An ordered monolayer of the sulfonic acid C8H18O3S (R-SO3H → RSO3* + H*, R = octyl, H* on a surface anion) on adsorbate-free monoclinic ZrO2(001) surface was studied in BEEF-vdW on rev-vdW-DF2 geometries (remark: this kind of calculation missed its lab check; at one density or more, includes a rearrangement of the surface), where its more stable of the coverages 2.48 and 3.73 by energy per molecule equals 2.48 molecules/nm².
An ordered monolayer of the silanetriol C12H25F3O3Si (O-H* + R-Si(OH)3 → O-Si(OH)2R* + H2O, R = 12,12,12-trifluorododecyl) on OH-terminated 4H-SiC(0001), one OH per outermost Si atom was studied in optB88-vdW on rev-vdW-DF2 geometries (remark: this kind of calculation missed its lab check; on the hexagonally stacked one of this polytype's two terraces; the silanes aren't cross-linked), where its most stable coverage by energy per molecule (among 3.49, 4.07 and 4.88) equals 3.49 molecules/nm².
Within rev-vdW-DF2, an ordered monolayer of the thiol C10H5F17S (R-SH → RS* + ½ H2, R = 1H,1H,2H,2H-perfluorodecyl) on bare tetragonal W2N(001), of the β-Mo2N type (remark: this kind of calculation missed its lab check) is found to have a most stable coverage by energy per molecule (among 2.18, 2.73 and 3.64) of 2.73 molecules/nm².
Within rev-vdW-DF2, an ordered monolayer of the thiol C6H5F9S (R-SH → RS* + H*, R = 1H,1H,2H,2H-perfluorohexyl, H* on a surface anion) on uncoated GaN(10-10) substrate (remark: this kind of calculation missed its lab check) is found to have a most stable coverage by energy per molecule (among 2.03, 2.43 and 3.04) of 2.03 molecules/nm².
An ordered monolayer of the thiol C11H25NS (R-SH → RS* + ½ H2, R = 11-aminoundecyl) on uncoated RuAl(110) substrate was studied in optB88-vdW on rev-vdW-DF2 geometries (remark: this kind of calculation missed its lab check; r2SCAN+rVV10's magnetism here may be an artefact), where its most stable coverage by energy per molecule (among 3.19, 3.99 and 5.32) equals 3.99 molecules/nm².
Within BEEF-vdW on rev-vdW-DF2 geometries, an ordered monolayer of the alcohol C12H26O (R-OH → RO* + H*, R = dodecyl, H* on a surface anion) on bare rutile SnO2(110) (remark: this kind of calculation missed its lab check; sensitive to the slab's thickness; at one density or more, protons moved, so the layer isn't quite the equation's product) is found to have a most stable coverage by energy per molecule (among 2.33, 3.11 and 4.66) of 2.33 molecules/nm².
Within rev-vdW-DF2, an ordered monolayer of the carboxylic acid C12H25NO2 (R-COOH → RCOO* + ½ H2, R = 11-aminoundecyl) on clean molybdenum (110) surface (remark: this kind of calculation missed its lab check; at one density or more, a carboxylate has bent over, and binds through its carbon too) is found to have a most stable coverage by energy per molecule (among 3.58, 4.09 and 4.77) of 3.58 molecules/nm².
Within BEEF-vdW on rev-vdW-DF2 geometries, an ordered monolayer of the amine C10H6F17N (R-NH2 → RNH2*, R = 1H,1H,2H,2H-perfluorodecyl) on bare hexagonal La2O3(0001) (remark: this kind of calculation missed its lab check) is found to have a most stable coverage by energy per molecule (among 2.49, 2.99 and 3.74) of 2.99 molecules/nm².
An ordered monolayer of the sulfonic acid C4H10O3S (R-SO3H → RSO3* + H*, R = butyl, H* on a surface anion) on clean (1-102) facet of α-phase Al2O3 was studied in BEEF-vdW on rev-vdW-DF2 geometries (remark: this kind of calculation missed its lab check), where its more stable of the coverages 2.74 and 4.11 by energy per molecule equals 4.11 molecules/nm².
An ordered monolayer of the carboxylic acid C12H25NO2 (R-COOH → RCOO* + ½ H2, R = 11-aminoundecyl) on bare Ni(111) was studied in BEEF-vdW on rev-vdW-DF2 geometries (remark: this kind of calculation missed its lab check), where its most stable coverage by energy per molecule (among 3.85, 4.81 and 5.5) equals 3.85 molecules/nm².
An ordered monolayer of the alkyne C14H26 (R-C≡CH → RCC* + ½ H2, R = dodecyl) on bare Ta(110) was studied in r2SCAN+rVV10 on rev-vdW-DF2 geometries (remark: this kind of calculation missed its lab check), where its most stable coverage by energy per molecule (among 3.72, 4.35 and 5.21) equals 3.72 molecules/nm².
Within rev-vdW-DF2, an ordered monolayer of the phosphonic acid C11H26NO3P (R-PO(OH)2 → RPO3H* + H*, R = 11-aminoundecyl, H* on a surface anion) on bare rutile TiO2(110) (remark: this kind of calculation missed its lab check; sensitive to the slab's thickness; at one density or more, not every molecule is bonded to the surface; at one density or more, protons moved, so the layer isn't quite the equation's product) is found to have a most stable coverage by energy per molecule (among 2.61, 3.49 and 5.23) of 2.61 molecules/nm².
An ordered monolayer of the phosphonic acid C6H2F5O3P (R-PO(OH)2 → RPO3H* + ½ H2, R = pentafluorophenyl) on clean rhodium (111) surface was studied in r2SCAN+rVV10 on rev-vdW-DF2 geometries (remark: this kind of calculation missed its lab check), where its most stable coverage by energy per molecule (among 2.68, 3.22 and 4.02) equals 4.02 molecules/nm².
An ordered monolayer of the alcohol C18H38O (R-OH → RO* + ½ H2, R = octadecyl) on bare Ir(111) was studied in r2SCAN+rVV10 on rev-vdW-DF2 geometries (remark: this kind of calculation missed its lab check), where its most stable coverage by energy per molecule (among 3.93, 4.49 and 5.24) equals 3.93 molecules/nm².
An ordered monolayer of the thiol C4H10S (R-SH → RS* + ½ H2, R = butyl) on bare Mo2N(001) in its β phase was studied in rev-vdW-DF2 (remark: this kind of calculation missed its lab check; r2SCAN+rVV10's magnetism here may be an artefact), where its more stable of the coverages 3.69 and 5.54 by energy per molecule equals 3.69 molecules/nm².
An ordered monolayer of the carboxylic acid C8H8O2 (R-COOH → RCOO* + ½ H2, R = benzyl) on uncoated NiAl(110) substrate was studied in BEEF-vdW on rev-vdW-DF2 geometries (remark: this kind of calculation missed its lab check), where its more stable of the coverages 3.46 and 4.33 by energy per molecule equals 3.46 molecules/nm².
An ordered monolayer of the alkyne C6H10 (R-C≡CH → RCC* + ½ H2, R = butyl) on clean platinum (111) surface was studied in BEEF-vdW on rev-vdW-DF2 geometries (remark: this kind of calculation missed its lab check; at one density or more, includes a rearrangement of the surface), where its most stable coverage by energy per molecule (among 3.75, 4.28 and 5) equals 4.28 molecules/nm².
An ordered monolayer of the carboxylic acid C8H8O2 (R-COOH → RCOO* + H*, R = benzyl, H* on a surface anion) on clean wz-ZnO(10-10) surface was studied in BEEF-vdW on rev-vdW-DF2 geometries (remark: this kind of calculation missed its lab check), where its most stable coverage by energy per molecule (among 2.39, 2.98 and 3.98) equals 2.39 molecules/nm².
Within optB88-vdW on rev-vdW-DF2 geometries, an ordered monolayer of the phosphonic acid C6H2F5O3P (R-PO(OH)2 → RPO3H* + ½ H2, R = pentafluorophenyl) on uncoated TiN(100) substrate (remark: this kind of calculation missed its lab check) is found to have a most stable coverage by energy per molecule (among 2.8, 3.2 and 3.74) of 3.74 molecules/nm².
An ordered monolayer of the thiol C8H18S (R-SH → RS* + ½ H2, R = octyl) on clean tungsten (110) surface was studied in rev-vdW-DF2 (remark: this kind of calculation missed its lab check), where its most stable coverage by energy per molecule (among 3.54, 4.04 and 4.72) equals 3.54 molecules/nm².
An ordered monolayer of the phosphonic acid C6H6F9O3P (R-PO(OH)2 → RPO3H* + ½ H2, R = 1H,1H,2H,2H-perfluorohexyl) on clean gold (111) surface was studied in BEEF-vdW on rev-vdW-DF2 geometries (remark: this kind of calculation missed its lab check; without the herringbone reconstruction), where its most stable coverage by energy per molecule (among 2.29, 2.75 and 3.43) equals 2.75 molecules/nm².
An ordered monolayer of the alcohol C12H26O (R-OH → RO* + ½ H2, R = dodecyl) on clean cobalt (0001) surface was studied in BEEF-vdW on rev-vdW-DF2 geometries (remark: this kind of calculation missed its lab check), where its most stable coverage by energy per molecule (among 3.81, 4.76 and 5.44) equals 3.81 molecules/nm².
Within optB88-vdW on rev-vdW-DF2 geometries, an ordered monolayer of the alkyne C6H10 (R-C≡CH → RCC* + ½ H2, R = butyl) on clean aluminum (111) surface (remark: this kind of calculation missed its lab check) is found to have a most stable coverage by energy per molecule (among 3.63, 4.15 and 4.84) of 4.15 molecules/nm².
An ordered monolayer of the phosphonic acid C6H7O3P (R-PO(OH)2 → RPO3* + H2, R = phenyl) on bare Ag(111) was studied in rev-vdW-DF2 (remark: this kind of calculation missed its lab check), where its most stable coverage by energy per molecule (among 3.47, 3.97 and 4.63) equals 3.47 molecules/nm².